formula & symmetry & case & theory & remark & binding energy (positive if they attract) [eV] \\
\hline
Cu & Fm-3m & B-Cl pair (interstitial B and Cl on Cu's site), 108-site supercell, 3.97 Å apart, sharing 1 host neighbour, B beside 6 Cu & PBEsol on rescaled r2SCAN geometries & not checked against measurements; the lone B has another site of nearly the same energy & 0.014 \\